| crystal | case | method | remark | result |
|---|---|---|---|---|
| a Se vacancy with added 2 F near the interface of amorphous Al2O3 on monolayer WSe2 | 1.6 Å into the monolayer WSe2 from interface 1 | r²SCAN+rVV10 | one site in one model; includes a wider rearrangement of the stack; not checked against measurements | E_pass with F₂ molecules, EF at midgap of monolayer WSe₂, negative means exothermic -8.12 eV; passivation reaction energy (negative if exothermic) from 2 HF, releasing H2 (Fermi level at mid-gap of monolayer WSe2) -2.49 eV |
| an N dangling bond (backed by three Ga) with added F near the interface of Al2O3 on GaN(0001) | 1.3 Å into the GaN from interface 2, the N face, (000-1), of GaN against Al2O3 | r2SCAN | one site in one model; the site was built around H, so may be tight; a lower structure may be missing; the passivant doesn't stay bonded at the defect; the defect moves or rebonds away from this site; not checked against measurements | passivation energy referenced to molecular F₂ (negative = exothermic, EF at mid-gap of GaN) -2.01 eV; defect passivation reaction energy from HF evolving 1/2 H₂, exothermic negative, EF at midgap of GaN 0.81 eV |
| SiO₂ on Si₀.₅Ge₀.₅(001) coherently strained to Si | Si dangling bond (backed by two Si and one Ge, a model of the Pb1 centre) with added F near the interface, within Si₀.₅Ge₀.₅, 1.0 Å from interface no. 1 | r2SCAN | one site in one model; the site was built around H, so may be tight; a lower structure may be missing; not checked against measurements | passivation energy referenced to molecular F₂ (negative = exothermic, EF at mid-gap of Si₀.₅Ge₀.₅) -4.65 eV; defect passivation reaction energy from HF evolving 1/2 H₂, exothermic negative, EF at midgap of Si₀.₅Ge₀.₅ -1.83 eV |
| extra F atom at the dangling bond of a C atom bound to three Si atoms near the interface in model 2 of SiO₂ on the (0001) and (000-1) faces of 4H-SiC | distance from interface 2 0.9 Å, within 4H-SiC, (0001̄) C-face in contact with SiO₂ | HISS | one site in one model; the site was built around H, so may be tight; a lower structure may be missing; not checked against measurements | defect passivation energy (products minus reactants) for a molecular F₂ reservoir, with EF midway between the VBM and CBM of 4H-SiC -2.86 eV; passivation ΔE (exothermic negative) for reaction with HF giving off 1/2 H₂, Fermi level at gap center of 4H-SiC 0.18 eV |
| normal As–As bond plus 2 extra F atoms near the interface of Al₂O₃ with As-terminated In₀.₅Ga₀.₅As(001) | top interface Al₂O₃/In₀.₅Ga₀.₅As(001) with As termination, no. 1, 1.2 Å on the In₀.₅Ga₀.₅As side | r2SCAN | one site in one model; the passivant doesn't stay bonded at the defect; the defect moves or rebonds away from this site; includes a wider rearrangement of the stack; not checked against measurements | passivation energy referenced to molecular F₂ (negative = exothermic, EF at mid-gap of In₀.₅Ga₀.₅As) -8.30 eV; passivation reaction energy (negative if exothermic) from 2 HF, releasing H2 (Fermi level at mid-gap of In0.5Ga0.5As) -2.66 eV |